At the r2SCAN+rVV10 level, Ag incorporated on the Pd sublattice (Ag_{Pd}) (next to 6 Ca and 3 Sn) in trigonal CaPdSn (space group P31m) (1 in 9) shows an electronic DOS in a window of about ±0.4 eV centered on the Fermi energy of 0.464 states/eV per atom.
According to r2SCAN+D3(BJ)-ATM, orthorhombic Hg3Zn2Te5 (space group F222) has a theoretical widest gap in the density of states around E_F of 0.242 eV and a theoretical E_LUMO − E_HOMO of 0.242 eV.
At the rMS-RPBEl level, trigonal PdNiIn3(11-20) surface (space group P-3m1) (8.9 Å film) shows an electronic DOS in a window of about ±0.2 eV centered on the Fermi energy of 0.414 states/eV per atom.
At the r2SCAN+SOC level, the (101) surface of AgPbSeF (space group P4/nmm) (11.2 Å film) (remark: doubtful: it includes the strain energy of another functional's geometry) shows a specific surface energy of 0.47 J/m2.